DFT results

Cd substituting for Ga in Sr5Au2Ga (Fmmm) (1 in 4) was studied in mBEEF, where its electronic density of states near the Fermi level (within about 0.4 eV) equals 0.743 states/eV per atom.
Within HSE06, Pd substituting for Au in NaAuGe (Imm2) (1 in 8) is found to have an electronic density of states near the Fermi level (within about 0.4 eV) of 0.271 states/eV per atom.
Y4AgSeS2 (P2/m) was studied in r2SCAN+SOC, where its electronic density of states near the Fermi level (within about 0.4 eV) equals 0.512 states/eV per atom.
A neutral Ge vacancy (site 4 of 11) in triclinic ordered Sn0.0625Ge0.6875Si0.25 (P1, No. 1) (periodic cell with 32 atoms) was studied in HSE06, where its electronic density of states near the Fermi level (within about 0.4 eV) equals 0.114 states/eV per atom.
monoclinic Mg2PdAu8 (C2/m, No. 12) was studied in SOGGA, where its electronic density of states near the Fermi level (within about 0.4 eV) equals 0.286 states/eV per atom.
Within PBEsol, monoclinic Sc3Al5Ir4Co2Ni2 (Pm, No. 6) is found to have an electronic density of states near the Fermi level (within about 0.4 eV) of 0.488 states/eV per atom, an electron spin polarization in an energy window around EF of 3.99 %, a maximum local spin moment of 0.479 μ_B and a mixing energy relative to Sc4Ir2CoNi and Al4Ir2CoNi in the R-3m structure of -6.417 meV per atom.
rhombohedral Sc4Au3In (R-3m, No. 166) was studied in PBEsol, where its electronic density of states near the Fermi level (within about 0.4 eV) equals 0.851 states/eV per atom.
Within rev-vdW-DF2, a neutral Hf vacancy (site 1 of 2) in trigonal Hf2Ta2SSe7 (P3m1, No. 156) (periodic cell with 36 atoms) is found to have an electronic density of states near the Fermi level (within about 0.4 eV) of 0.461 states/eV per atom.
tetragonal MgYSn2 (P4/mmm, No. 123) was studied in OFR2, where its electronic density of states near the Fermi level (within about 0.4 eV) equals 0.491 states/eV per atom.
Within revTPSS, neutral interstitial N in hexagonal Mg15Si (P-6m2, No. 187) (periodic cell with 48 atoms) is found to have an electronic density of states near the Fermi level (within about 0.4 eV) of 0.394 states/eV per atom.
A neutral Sb vacancy in SbP (P-1) (36-atom cell) was studied in rVV10 (remark: doubtful: the cells may differ in a second way, such as a distortion that only some of them made, so their differences needn't come from the stated change), where its electronic density of states near the Fermi level (within about 0.4 eV) equals 0.178 states/eV per atom.
Neutral Ni on the Cu site in monoclinic Sc2HfNiCu2Al3 (Cm, No. 8) (periodic cell with 27 atoms) was studied in r2SCAN, where its electronic density of states near the Fermi level (within about 0.4 eV) equals 0.503 states/eV per atom.